Simulation summary

reaction Ir(MeCp)* + O* → Ir(cyclo[C(CH2)CHCHCHCH])* + OH* on Ir(111) by RPBE//rev-vdW-DF2 (remark: the barrier may be too low, as DFT didn't follow the whole path) => ΔE‡ from the separately adsorbed reactants 1.37 eV
a free-standing (100) film of 6 cation layers cut from antipolar orthorhombic (Pbca) HfO2, indexed on a 10.0 × 5.2 × 5.0 Å cell, with 1 × (O added as a peroxide) on each face per 26 Å² cell by r²SCAN+rVV10 (remark: the same calculation in HSE06 missed its lab check; the k-mesh can miss a band edge) => mean bulk-based ionization potential (IP) of the top and bottom surfaces 7.94 eV
e + Ru(CO)₄(PF₃) → CO + Ru(CO)₃(PF₃)+ + 2e (dissociative ionization, gas phase) by ωB97M-V//ωB97X-D3(BJ) (remark: not checked against measurements; far from the other functionals) => thermodynamic threshold (T = 0 K) 8.65 eV
thermal ALD of CoAl on Al/Co-terminated CoAl(110) from Co(iPr-amd)2, then AlI3, then H2, doses: 10 Pa for 2 s then 100 Pa for 10 s then 100 Pa for 10 s, with 5 s purges, iPr-amd: N,N'-diisopropylacetamidinate by a mean-field microkinetic model on optB88-vdW//rev-vdW-DF2 (worse than guessing on published processes) (remark: this model missed its lab check; the precursor already loosens a ligand as it lands; the model has no sink for the precursor's carbon, so any that stays limits growth; self-limited growth, off the film's composition, with solid AlN favoured; not yet steady) => net Al GPC at 300 °C 0.11 atoms/nm², net Co GPC at 300 °C 0.26 atoms/nm²
amorphous In-Ga-Zn oxide (In:Ga:Zn = 2:1:1), Ga atom (bonded to 4 O; 3.89 Å from the defect) at an O vacancy (charge 0; the missing O was bonded to 2 In, 1 Ga and 1 Zn; nearest metals Ga at 1.7 Å, In at 2.0 Å, In at 2.2 Å, Zn at 2.2 Å and Zn at 3.1 Å) by LAK on r²SCAN geometries (remark: such values missed their lab check; a learned potential made the glass; it may ionize in a larger cell) => quadrupole interaction constant C_Q of the ⁷¹Ga nucleus -19.9 MHz
4H-silicon carbide, defect pair of a N substitutional on C and a P substitutional on C, 4H structure, defect charge +1, electron spin 1/2, pair of hexagonal C lattice sites, roughly C1 symmetry by DD-PBE0 on HSE06 geometries (remark: sensitive to the k-mesh) => spin population summed over all C atoms 0.26 electrons, spin population summed over all N atoms 0.05 electrons, spin population summed over all P atoms 0.02 electrons, spin population summed over all Si atoms 0.68 electrons
beta-silicon nitride, defect pair of a N vacancy defect and the H interstitial, charge -3, spin 1/2, on the N site with 3 Si at a mean 1.74 Å, about Cs symmetry, nucleus: N with 3 Si at 1.68 to 2.06 Å, 2.06 Å from the atom with the most spin by r²SCAN on HSE06 geometries (remark: in a test radical the isotropic part was over 25% off the all-electron value) => ¹⁴N Fermi contact hyperfine constant 40.8 MHz, nitrogen-14 anisotropic hyperfine parameter (A∥ − a)/2 1.80 MHz
indium antimonide (InSb), Ga substitutional on In by HSE06 (remark: this method missed its lab check) => sole stable charge state 0.00 e
vacant O site in a stack of non-crystalline Ta₂O₅ between TiN(001) contacts with 5.2×10¹⁴ more O atoms per cm², interface #1, 6.2 Å from the electrode's outermost atomic layer, in amorphous Ta₂O₅, CN = 3 (Ta), 8.6×10¹³/cm² by HSE06 (remark: one site in one model; includes a wider rearrangement of the stack; a lone defect's would differ; not checked against measurements) => formation energy with the electron reservoir at the electrode Fermi level and O₂ molecules as the atomic reservoir 2.79 eV, energy to scavenge this O into the electrode by exchange with an inner N, which moves towards or into the interface (ΔE < 0 favourable) 3.02 eV, energy change on transferring O from this site to a pre-existing N vacancy in the gate metal (negative if favorable) -1.48 eV, ΔE for O transfer from this site to the nearest interface (negative = exothermic) 1.71 eV
tetragonal lead titanate, Ta substitutional on Ti by r2SCAN => number of singly occupied orbitals in the +1 charge state 0.0, number of singly occupied orbitals in the 0 charge state 1
molybdenum (Mo) (Im3̄m), (100) cleavage with H occupying interstitial sites on the fracture plane, H areal density 20.14 nm⁻², i.e. 2 per 2D primitive cell, uncharged cell, interlayer spacing 1.58 Å at the cut by r2SCAN (remark: not checked against measurements; r2SCAN probably overstates the clean faces' magnetism) => change in the work of rigid separation from the pure host value, per hydrogen atom -1.10 eV, critical cleavage stress σc for rigid separation 29.6 GPa, relative change in peak traction with respect to the pure crystal -31.0 %
GaAs (F-43m) with S replacing 3.12% of the As atoms (6.9×10²⁰ cm⁻³), neutral dopants in a periodic supercell, undoped r2SCAN lattice parameters, without SOC by r2SCAN (remark: not checked against measurements; the sampled k-points may miss some valleys) => εF − εc for the undoped host with a jellium background at matched electron concentration 0.744 eV
amorphous In-Ga oxide (In:Ga = 1:5), 15 O atoms (those within 4 Å of the defect) at an O vacancy holding one H (charge -1; as H on metal; the missing O was bonded to 1 In and 3 Ga; nearest metals Ga at 1.5 Å, Ga at 2.1 Å, Ga at 2.1 Å, In at 2.3 Å and In at 3.5 Å) by r2SCAN (remark: not checked against measurements; a learned potential made the glass; metals trap two of the electrons, and in HSE06 such forms are almost never as stable as charge +1; without the cell's charged background, about 0.2 eV higher per unit of positive charge) => mean initial-state O 1s core-level shift (CLS) in binding energy vs. the same atoms without the defect -0.11 eV
amorphous InGaZnO_x (In/Ga/Zn molar ratio 1/3/2), O atom (bonded to 1 In, 1 Ga and 1 Zn at 1.84 to 2.05 Å), no defects, quench #5 by r2SCAN (remark: such values missed their lab check; a learned potential made the glass; the sign means little, as η is near 1) => ¹⁷O QCC (C_Q) 4.63 MHz, quadrupolar asymmetry 0.90
SiClF3 adsorbed on Si-terminated C49-TiSi2(021) (axes a < c < b) by RPBE//rev-vdW-DF2 (remark: the same calculation in rev-vdW-DF2 missed its lab check) => ΔE_ads (negative for stable adsorption) 0.10 eV, formation energy relative to HF(g), SiH₄(g), HCl(g) and H₂(g) -4.06 eV
one manganese atom on an unsupported 1T-phase PtSe₂ monolayer with one selenium vacancy on the upper side, as adsorbed, incident from above by r²SCAN+rVV10 => q_Bader(Mn) 0.95 e, Hirshfeld magnetic moment of Mn 4.09 μB, total spin magnetic moment 3 μB, distance of closest approach between Mn and Pt atoms 2.47 angstrom
SiH₂I* → SiHI* + H* on Si-terminated TiSi(210) (b < c < a) by rev-vdW-DF2 => transition-state Si–H bond length for the bond being broken 1.72 angstrom, magnitude of the imaginary vibrational wavenumber at the saddle point, slab kept rigid 145 cm^-1, transition-state net Bader charge of the adsorbate -0.64 e, ZPE correction to Ea,fwd -0.04 eV
a shorted capacitor of polar (Pca21) Hf0.5Zr0.5O2 (111) between Rh(111) electrodes, 6 cation planes thick, ordered alloy, fcc Rh strained to fit the film, abrupt single-domain model, polarization counted from cubic fluorite, at the interface that the polarization points away from by r²SCAN+rVV10 (remark: not checked against measurements) => d(outermost film cations–first electrode plane) 2.88 angstrom, interface-plane rumpling on the electrode side 0.13 angstrom, Bader charge summed over the near half of the electrode, per interface area 0.94 e/nm², mean O Bader charge (outermost O sites of the film) -1.22 e, signed distance from the film's outermost cation plane to its outermost oxygen atom (outward positive) 0.99 angstrom
(111)-oriented TiN terminated by a full monolayer of NH instead of the next plane of nitrogen, reaction N-H* + Ru(EtCp)2 → N-Ru(EtCp)* + EtCpH (Ru(EtCp)2 = bis(ethylcyclopentadienyl)ruthenium), 0.93 nm² periodic slab, gas held at 10 Pa by transition-state theory on optB88-vdW//r²SCAN+rVV10 (remark: r2SCAN+rVV10 missed its lab check on sticking probabilities; a structure isn't fully relaxed; crowded by its periodic images; the path was followed in a higher electronic state) => log10 of the site-normalized net reaction rate in s⁻¹ at 150 °C, with competing channels neglected -21.5, log10 of the site-normalized net reaction rate in s⁻¹ at 250 °C, with competing channels neglected -17.2, log10 of the site-normalized net reaction rate in s⁻¹ at 350 °C, with competing channels neglected -14.4, log10 of the site-normalized net reaction rate in s⁻¹ at 450 °C, with competing channels neglected -12.4
Sc-doped InAs (F-43m, 6.25% of In sites substituted, 1.1×10²¹ cm⁻³), ordered neutral dopants, r2SCAN+rVV10 lattice parameters of the pristine host, spin-orbit coupling neglected by HSE06 on r²SCAN geometries (remark: not checked against measurements) => mean energy of the second-lowest Sc d level in the conduction band (above the valence band edge) 2.75 eV, bottom of the second-lowest Sc d level in the conduction band (above the valence band edge) 2.59 eV, top of the second-lowest Sc d level in the conduction band (above the valence band edge) 2.95 eV, filling of the second-lowest Sc d level in the conduction band 0.0 %, share on Sc of the second-lowest Sc d level in the conduction band 48 %
bare Cu(111) slab, O atom (in CO; bonded to C) of reacted Cr(CO)6 (split into C5CrO5 (on Cu) and CO (on Cu)), adsorption density 1.14 nm⁻² by PBEsol ΔSCF on r²SCAN+rVV10 geometries (remark: not checked against measurements; other products may be lower) => O 1s binding energy plus the adsorbate-free surface's work function minus the 1s binding energy of O bonded to C in gaseous Cr(CO)₆ -2.28 eV
gaseous ZrCl3(OSiH3) by PBE0-D3(BJ) => coordination bond length Zr-Cl, central atom to ligand 2.335 angstrom, coordination bond length Zr-O, central atom to ligand 1.890 angstrom, IAO partial charge of the central Zr atom 1.39 e, Q_Bader of the central Zr 2.46 e
molybdenum disilicide (MoSi₂) (I4/mmm), suspended (110)-oriented film, 0.68 nm in thickness,, 3-atomic-layer-thick film by r2SCAN => separation of atomic planes 1 and 2 from the top after relaxation 2.223 angstrom, separation of atomic planes 2 and 3 from the top after relaxation 2.223 angstrom
an N vacancy near the interface of pseudomorphic Al0.25Ga0.75N on GaN(0001), 3.6 Å into the GaN from interface 2, the N face, (000-1), of GaN against Al0.25Ga0.75N, at a site bonded to 4 Ga by r2SCAN (remark: one site in one model; the same calculation in HSE06 missed its lab check) => spacing of the (q/q−1) and (q+1/q) charge transition levels, U_eff = ε(q/q−1) − ε(q+1/q), at q = +2 -0.05 eV, spacing of the (q/q−1) and (q+1/q) charge transition levels, U_eff = ε(q/q−1) − ε(q+1/q), at q = +1 2.52 eV, spacing of the (q/q−1) and (q+1/q) charge transition levels, U_eff = ε(q/q−1) − ε(q+1/q), at q = 0 0.16 eV
OH-terminated amorphous Ta₂O₅ (4.7 OH nm⁻²), reaction [C4H9S]* + HfCl4 → Cl* + [C4H9S]HfCl3* at a full inhibitor layer of butanethiol (bound by BuSH + OH* → C4H9S* + H2O; 3.1 per nm²), less one molecule per cell,, 1.27 nm² periodic slab, gas held at 10 Pa by transition-state theory on HSE06-D3(BJ)//r²SCAN+rVV10 (remark: not checked against measurements; an unconfirmed saddle; one patch of a glass that a learned potential made; the slab has a lower form; with estimated vibrations) => log10 of the forward rate constant from the adsorbed state (s⁻¹) at 250 °C 4.5
reaction Si₃H₈* + I* → SiH₃SiH₂SiH₂* + HI* on Si-terminated TaSi₂(101̄2) by harmonic transition-state theory on rev-vdW-DF2 (remark: this method missed its lab check on barriers; the surface itself rearranges; only an estimate, as no saddle converged) => log10 of the forward reaction rate per site in s⁻¹ at unit coverages and 200 °C 2.7, log10 of the forward reaction rate per site in s⁻¹ at unit coverages and 300 °C 4.4, log10 of the forward reaction rate per site in s⁻¹ at unit coverages and 400 °C 5.5
H_i near the interfaces of the HfO₂/SiO₂/Si(001) stack, 0.7 Å into Si from interface 1, upper Si(001)/SiO₂ interface, 2 Si bonds at q = +1, 1 Si bonds at q = -1 by HISS (remark: one site in one model; the same calculation in HSE06 missed its lab check) => Fermi energy relative to the Si VBM at which charge states +1 and -1 are equally stable 1.15 eV
amorphous InGaZnO₄ cooled from the melt at 3 K/ps, O atom (neighbours Zn at 2.03 Å (which has 4 O), In at 2.14 Å (5 O), In at 2.16 Å (5 O), In at 2.20 Å (6 O)), pristine structure from quench run 2, 1 eV line broadening, absolute energy scale set by the measured peak of ZnO by r²SCAN with a full core hole (remark: not checked against measurements; a learned potential made the glass) => X-ray absorption cross-section σ at O K-edge peak 1 of 3 1.07 Mb, σ_peak (O K-edge, 2nd of 3 peaks) 0.80 Mb, peak absorption cross section σ_peak at the oxygen K edge (3rd peak out of 3) 0.37 Mb
step in which adsorbed Al(CH₃)₂ and adsorbed TaBr₅ react to give adsorbed Al(CH₃)₂Br and adsorbed TaBr₄ on Al-terminated Al₃Ta(110) by rev-vdW-DF2 (remark: this method puts whole depositions too far uphill) => ΔE_rxn (species adsorbed separately) -1.55 eV
gaseous NbOCl, name: chlorooxoniobium by ωB97X-D3(BJ) => r(Nb-O) 1.678 angstrom, r(Nb-Cl) 2.322 angstrom, angle Cl-Nb-O 119 deg
Si₄O₅N₂ in the amorphous state, one H2 molecule, passing through a ring of 7 Si, 3 N and 4 O at one periodic cell's bottleneck, centred 2.16 Å from the nearest atom of the undisturbed structure, closest contact 2.17 Å between H of the gas and O of the glass by rev-vdW-DF2 on r²SCAN+rVV10 geometries (remark: not checked against measurements; a learned potential made the glass; the top is approximate, as no saddle converged) => permeation barrier (highest point on the lowest-barrier path through the glass, relative to the free gas) 0.68 eV, migration barrier from the lowest-energy site to the highest saddle point on the most favorable path through the glass 0.79 eV
aqueous conversion of [Sn(C6H6O7)(OH)2(H2O)2] (distorted octahedral, singlet, ligand bound by 1 alcohol O and 1 carboxyl O, protonated at carboxyl O ×2) to [Sn(C6H5O7)(OH)(H2O)2] (octahedral, singlet, ligand bound by 1 alcohol O and 2 carboxyl O, protonated at carboxyl O), balanced by liquid water; ligand, in any protonation state: citrate by PBE0-D3(BJ)/SMD//B3LYP-D4 with no outer waters (remark: not checked against measurements) => standard-state Gibbs free energy change (25 °C) -1.3 kJ/mol